Calculated properties

Crystal & System & Theory & Remark & Result \\
\hline
gas-phase reaction Hf(MeCp)2(CH3)2 + SiF(OH)(OSiH3)2 → Hf(OSiF(OSiH3)2)(MeCp)2(CH3) + CH4 & second reactant: a molecular model of a silanol beside a fluoride; surface modeled: silica & ωB97M-V//ωB97X-D3(BJ) & - & κ$_{Eckart}$ (highest TS, 100 °C) 1.1; κ$_{Eckart}$ (highest TS, 200 °C) 1; κ$_{Eckart}$ (highest TS, 300 °C) 1; κ$_{Eckart}$ (highest TS, 400 °C) 1 \\
InP (indium monophosphide) & Ti at the In position (TiIn), charge +1, atom: P with 1 Ti at 2.40 Å and 3 In at 2.61 Å, 2.4 Å from the defect & HSE06 ΔSCF on r2SCAN geometries & such values missed their lab check, which had only other elements; one k-point can split like atoms by about 0.3 eV & P 2p XPS chemical shift relative to the defect-free host 0.25 eV \\